Calculated properties

Formula  Symmetry  Theory  Result
RuOCl₂  Immm  r2SCAN+rVV10  hole eff. mass (b direction) 0.19 m_0; hole effective mass along a 12 m_0; effective mass of holes in the c direction 28 m_0
BaLa₂WO₇  P2₁/c  DFT (r2SCAN)  hole effective mass at 11° from the c axis 5.2 m_0; hole eff. mass (b direction) 5.8 m_0; hole effective mass at 11° from the normal to the bc plane 12 m_0
Sr₂InIrO₆  C2/m  DFT (r2SCAN)  hole effective mass at 23° from the c* axis 3.2 m_0; hole effective mass along a direction 3° from [101̄] 5.8 m_0; hole eff. mass (b direction) 8.8 m_0
Ag2PdO2  Immm  DFT (r2SCAN)  hole effective mass along a 0.32 m_0; hole eff. mass (b direction) 1.1 m_0; effective mass of holes in the c direction 13 m_0
Cs₂NaCaCl₅  Cmc2₁  r2SCAN+rVV10  hole effective mass along a 11 m_0; hole eff. mass (b direction) 13 m_0
Li₆NICl₂  C2/m  DFT (r2SCAN)  hole effective mass along a 1.3 m_0; hole eff. mass (b direction) 5.3 m_0; effective hole mass along the ab-plane normal 41 m_0
C₉H₁₅N₃O  P1̄  r2SCAN+rVV10  hole effective mass at 6° from the c* axis 4.4 m_0; hole effective mass along a direction 6° from [110] 5.0 m_0
C18H24K2O8S2  P-1  r2SCAN+rVV10  hole effective mass along a direction 11° from [11̄0] 6.9 m_0; hole effective mass at 12° from the c axis 27 m_0
BaLa₂S₄  Pnma  r2SCAN+rVV10  hole effective mass along a 1.8 m_0; hole eff. mass (b direction) 2.2 m_0; effective mass of holes in the c direction 4.9 m_0
C10H12ClNO3  P21  r2SCAN+rVV10  hole effective mass along a direction 2° from [101] 9.2 m_0; hole eff. mass (b direction) 39 m_0
CuSe3I  R-3m  r2SCAN+rVV10  in-plane (ab) hole effective mass 10 m_0; effective mass of holes in the c direction 1.5 m_0
Ho4TiO4Se4  C2/m  DFT (r2SCAN)  hole eff. mass (b direction) 0.24 m_0; hole effective mass along a 1.4 m_0; effective hole mass along the ab-plane normal 10 m_0
C₁₂H₆N₁₈ORb₂  C2/c  r2SCAN+rVV10  hole eff. mass (b direction) 9.7 m_0
Ba₄SnS₅  I4  r2SCAN+rVV10  in-plane (ab) hole effective mass 16 m_0; effective mass of holes in the c direction 0.47 m_0
C26H26F6N8O6Si  P-1  r2SCAN+rVV10  hole eff. mass (b direction) 2.6 m_0; hole effective mass at 5 degrees from the crystallographic a direction 6.2 m_0
RbSmGeSe₄  P2₁2₁2₁  r2SCAN+rVV10  hole eff. mass (b direction) 0.26 m_0; hole effective mass along a 3.3 m_0; effective mass of holes in the c direction 8.1 m_0